Simulation summary

Calculations on the band of the O-H stretch of hydrogen-bonded OH bonded to Si (the higher in wavenumber of 2 such; one mode per cell) at the reacting site before the step O-H* + SiMe3(NMe2) → O-SiMe3* + HNMe2 on (0001) surface of α-quartz SiO2 bearing 9.7 geminal silanols per nm² (lateral cell size 1.4 nm²) with PBEsol (remark: not checked against measurements; rough, from few k-points) yield an IR intensity per cell summed over both in-plane directions of 980 km/mol.